Simulation summary

Calculations on Al2ZnSnN4 (Pm, no. 6) with r²SCAN yield a hole effective mass (harmonic mean over directions) of 0.609 m_e.

With HSE06, we obtain for NaAgI6 (P-1, no. 2) (+1.5% biaxial strain in the (001) plane) (remark: doubtful) a hole effective mass (harmonic mean over directions) of 0.493 m_e.